According to r²SCAN, BaY2Se3 in P-3m1 (P-3m1 order) has an enthalpy of formation of -2.11 eV per atom.